{"formula": "Ba₂SrW₂O₉", "sg": "R-3m, No. 166", "case": "[1-100]–[0001] shear strain: +2.25%", "xc": "r²SCAN", "lowest Γ-point phonon frequency excluding acoustic modes (imaginary reported as negative) [1/cm]": -31.28, "average high-frequency dielectric constant": 4.450, "n∞ (orientational average)": 2.110}